Computed values

Cs2BaCd2O4 in C2/m
functional: DFT (r2SCAN)
computed band gap: 1.93 eV

MgIn in P4/mmm
functional: DFT (r2SCAN)
computed band gap: 0.00 eV